[rev-vdW-DF2] BaHSCl (C2/m): volume per atom = 27.4 Å³ per atom